Computed values

When akimotoite (MgSiO3) in R-3 is calculated with SevenNet-0 (machine-learned potential), the ΔE<sub>f</sub> is -2.73 eV/atom. Experimentally, it has a formation enthalpy of -1486.6 kJ/mol (ilmenite, 298 K). When InGa2AlSb4 in Pm is calculated with DFT (PBE), the ΔE<sub>f</sub> is -0.14 eV/atom. When trigonal Ga<sub>3</sub>N<sub>2</sub>P in P3m1 is calculated with DFT (PBEsol), the ΔE<sub>f</sub> is -0.33 eV/atom. When hexagonal Hg<sub>3</sub>Se<sub>2</sub>Te in P6<sub>3</sub>mc is calculated with DFT (r2SCAN) (remark: doubtful), the ΔE<sub>f</sub> is -0.21 eV/atom. We ran PET-OMat-S (machine-learned potential) on monoclinic MnBr<sub>2</sub> (manganous bromide) in C2/m (remark: doubtful: it includes the strain energy of another functional's geometry) and found that its ΔE<sub>f</sub> is -0.95 eV/atom. Experimentally, MnBr2 (P-3m1) has a formation enthalpy of -1.338 eV/atom (single crystal, 298 K). We ran DFT (PBE) on monoclinic ordered In<sub>0.5</sub>AlGa<sub>0.5</sub>S<sub>3</sub> in Cm and found that its ΔE<sub>f</sub> is -0.76 eV/atom. When CsPbBr3 in I4/mcm is calculated with DFT (PBE), the ΔE<sub>f</sub> is -1.42 eV/atom. When klockmannite cupric selenide in P6<sub>3</sub>/mmc is calculated with PET-MAD-S 1.6 (machine-learned potential), the ΔE<sub>f</sub> is -0.18 eV/atom. Measurements on it find a formation enthalpy of -39.5 kJ/mol (298 K).